With HISS, we obtain for an O vacancy with added 2 H near the interface of La-doped HfO2/SiO2 on Si(001) (0.2 Å on the HfO2 side of interface 2, the first interface of SiO2 with HfO2) (remark: one site in one model; includes a wider rearrangement of the stack; a lower structure may be missing; not checked against measurements) a passivation energy relative to H2 molecules (negative if exothermic) with the Fermi level at Si midgap of 0.37 eV.